[r2SCAN+rVV10] K2OsI2Cl4 [C2/m]: energy of formation = -1.2 eV/atom
[r2SCAN+SOC] AuBS2 [C2/c]: valence spin splitting = 0.00 meV, valence spin splitting coefficient α = 0.00 eV Å, conduction spin splitting = 0.00 meV, conduction spin splitting coefficient α = 0.00 eV Å
[r2SCAN+rVV10] K2HgCdBr6 [R3]: electrons per atom (filled shells, Br 4p) = 5.6, band centre from the valence band top (filled shells, Br 4p) = -1.42 eV
[r2SCAN] Ag3Al [I4/mmm]: states at the Fermi level = 0.30 per eV per atom
[r2SCAN] Ba4Ga5 [P63/mmc]: interband ε2 (0.5 eV) = 38, interband ε2 (0.75 eV) = 33, interband ε2 (1 eV) = 23, interband ε2 (1.25 eV) = 25, interband ε2 (1.5 eV) = 24, interband ε2 (2 eV) = 23
[r2SCAN] Sc2FePt3Si4 [P-4m2]: largest spin moment within a sphere = 2.21 μB
[r2SCAN] NiPt2Zn8 [Immm]: mean Bader charge (Ni) = -0.34 e, mean Bader charge (Pt) = -1.14 e, mean Bader charge (Zn) = 0.33 e
[r2SCAN+U] LiTi8O16 [P1]: mean Bader charge (Li) = 0.88 e, mean Bader charge (Ti) = 2.36 e, mean Bader charge (O) = -1.24 e